Fe on Ga's site with added H near the interface of SiO2 on the polar faces of GaN, 3.2 Å into the GaN from interface 1, the Ga face, (0001), of GaN against SiO2 / DFT-r2SCAN (remark: one site in one model; one charge is only metastable; its depth differs with its charge; not checked against measurements) / transition level above valence band of GaN (0/-1) 2.57 eV
interstitial H near the interface of Si3N4 on GaN(1-100), 2.2 Å into the GaN from interface 2, bonded to 1 N at charge +1, bonded to 3 Ga at charge -1 / DFT-HSE06 (remark: one site in one model; its rebonding leaves an atom further out short of a bond; this method missed its lab check) / transition level above valence band of GaN (+1/-1) 3.00 eV / transition level below conduction band of GaN (+1/-1) 0.21 eV / transition level above valence band of amorphous Si3N4 (+1/-1) 2.00 eV / transition level below conduction band of amorphous Si3N4 (+1/-1) 2.44 eV
a Ga vacancy with added H near the interface of Al2O3 on GaN(0001), 0.8 Å into the GaN from interface 1, the Ga face, (0001), of GaN against Al2O3 / DFT-HSE06 (remark: one site in one model; includes a wider rearrangement of the stack; this method missed its lab check) / transition level above valence band of GaN (+4/+3) 0.80 eV / transition level above valence band of GaN (+3/+2) 1.27 eV / transition level above valence band of GaN (+2/-1) 1.42 eV
Ga vacancy near the interface between HfO2 and GaN(0001), 6.1 Å into the GaN from interface 1, the Ga face, (0001), of GaN against HfO2, at a site bonded to 4 N / TASK (remark: one site in one model; the defect moves or rebonds away from this site; the same calculation in HSE06 missed its lab check) / transition level above valence band of GaN (+3/0) 0.24 eV